* cubic indium phosphide (space group F4̄3m, No. 216), Ni at an interstitial site, +1 charge state with 1 unpaired e⁻: r²SCAN interatomic distance r(Ni–In) to the 3rd closest In atom 2.77 angstrom, Ni–In stretching force constant for the 3rd nearest In atom 1.6 eV/Å²